We ran PET-OMat-S (machine-learned potential) on the (100) face of Mg3PdCu (Cmcm) (thickness t = 6.7 Å) and found that its surface energy γ is 0.92 J/m^2.
When ordered Ga0.5Al0.5Se0.5S0.5 (P3m1) is calculated with rVV10, the calculated direct gap E_g,dir is 1.227 eV.
When BaMgS2 (Pmmn) is calculated with GGA-PBEsol, the formation energy from the elements is -1.81 eV per atom.
We ran optPBE-vdW on the (11-20) face of InSn (P-6m2) (thickness t = 9.7 Å) and found that its calculated bandgap is 0.00 eV. Experimentally, bulk InSn (phase not stated) has a band gap of 0 eV (a metal, no gap).
We ran GGA-PBEsol on neutral Va_{O} (site 1 of 2) in TiVO3 (R32) (40-atom simulation cell, with respect to the elemental phases) (remark: not the ground state) and found that its energy of formation is 5.71 eV.
We ran HSE12 on the (010) face of PbCd2Se3 (C2/c) (thickness t = 12.3 Å) and found that its calculated bandgap is 1.53 eV.
We ran GGA-PBEsol on a neutral Sb-on-Al antisite (next to 3 As and 1 Sb) in Ga5Al2As4Sb3 (P1) (42-atom cell, from the pure elements) and found that its energy of formation is 1.95 eV.
When neutral Ge_{Sn} in SnGe6 (P-1) (in the germanium-rich limit, using a cell of 28 atoms) is calculated with GGA-PBEsol, the energy of formation is 0.08 eV.
We ran r²SCAN+SOC on neutral V_{C} (next to 2 Ta and 4 Ti) in ordered TiTa0.5Nb0.5C2 (Pmmm) (32 atoms per supercell) and found that its DOS within ~0.4 eV of E_F is 0.293 states/eV per atom.
When the (100) surface of LaIrRhSnP (P4/nmm) (4.1 Å film) is calculated with GGA-PBEsol, the work function Φ is 4.04 eV.
When the (0001) surface of Nb3C2 (R-3c) (12.5 Å film) is calculated with r²SCAN+SOC, the work function Φ is 4.71 eV.
When V2Rh3Pt (Cmmm) is calculated with MACE-MPA-0 (machine-learned potential), the atomic volume is 14.2 Å³ per atom.
We ran GGA-PBEsol on PdNi2Zn3 (P4/mmm) (remark: without LO-TO splitting) and found that its maximum zone-center phonon frequency (no LO-TO splitting) is 250 cm-1.
We ran GGA-PBEsol on Mo4W2Si3 (C2) and found that its formation energy from the elements is 0.37 eV per atom.
We ran PET-OMat-S (machine-learned potential) on Ga substituting for Fe (next to 8 Fe) in Fe3Ge (Fm-3m) (1 in 24) and found that its substitution energy E_sub is 0.46 eV.
When a neutral Ge-on-Sn antisite in SnGe3 (R-3m) (32-atom cell) is calculated with r²SCAN, the average outward relaxation of the first-neighbor shell around the defect is -0.113 angstrom and the maximum host-atom displacement Δr_max is 0.138 angstrom.
We ran GGA-PBEsol on CaIr2O6 (P-31m) and found that its DOS within ~0.2 eV of E_F is 0.737 states/eV per atom, its spin polarisation near the Fermi level is 58.25 % and its largest on-site spin moment is 0.459 Bohr magnetons.
When a neutral C vacancy (site 2 of 4) in MoSi3C4 (P1) (32-atom cell, from the pure elements) is calculated with HSE (remark: doubtful: it includes the strain energy of another functional's geometry), the energy of formation is 1.31 eV.
When the (110) face of NbW3Mo2 (Imma) (thickness t = 6.1 Å) is calculated with HSE, the calculated bandgap is 0.00 eV.
When the (001) face of Mo2IrNiGe2 (P-4m2) (thickness t = 12.6 Å) is calculated with HSE, the net spin moment is 0.28 μB per atom.
We ran LDA on Cd_{Mg} in Mg2ScNi9 (R-3m) (1/6 substitution) (remark: doubtful: it includes the strain energy of another functional's geometry) and found that its substitution energy E_sub is 0.61 eV.
When the (10-10) face of Zn6S5Se (P31m) (thickness t = 11.4 Å) is calculated with GAM, the ionisation energy is 6.15 eV.
When the (110) face of TaPt (P4/nmm) (thickness t = 7.1 Å) is calculated with LDA (remark: doubtful), the DOS within ~0.2 eV of E_F is 0.719 states/eV per atom.
When a (110) film of Ta3Nb4Rh (about 9 Å thick, with Zr for the outermost Nb) is calculated with HSE, the calculated bandgap is 0.00 eV.
We ran HSE on RbFeS2O8 (P-3) (remark: not the ground state) and found that its calculated largest spacing between adjacent energy levels near the Fermi level is 3.710 eV, its calculated energy gap between occupied and unoccupied states is 3.710 eV and its largest on-site spin moment is 4.248 Bohr magnetons.
We ran PBEsol+D3(BJ) on the (100) face of AgZn2AlSe4 (I-42m) (thickness t = 14.4 Å) (remark: doubtful: it includes the strain energy of another functional's geometry) and found that its surface energy γ is 0.90 J/m^2.
We ran LDA+SOC on the (010) face of BaAg2VS4 (I222) (thickness t = 3.5 Å) and found that its net spin moment is 0.12 μB per atom.
When a neutral V-on-Ir antisite in V7Ir (I4/mmm) (32-atom cell, V-rich) is calculated with GGA-PBEsol, the energy of formation is -0.06 eV.
We ran PBEsol+DMFT on the (100) face of ScFeC2 (P4/nmm) (thickness t = 5.0 Å) and found that its calculated bandgap is 0.00 eV.
When a film with its surfaces parallel to the (010) planes of ZrRuIn (~12 Å thick ({001} of the parent tetragonal lattice), outermost In replaced by Ga) is calculated with GGA-PBEsol, the average nearest-neighbor distance ⟨d_NN⟩ is 2.666 angstrom, the vertical height h between the lowest and highest atoms is 8.999 angstrom and the separation between a replacement atom and the closest atom in the rest of the thin film is 2.568 angstrom.
When neutral V_{S} (site 6 of 10) in Hf2ZrNb2S10 (P3m1) (45-atom simulation cell, with respect to the elemental phases) is calculated with rVV10, the energy of formation is 3.52 eV.
We ran HSE on the (110) face of Sc5Rh4Sn (P4/mmm) (thickness t = 6.7 Å) and found that its calculated bandgap is 0.00 eV.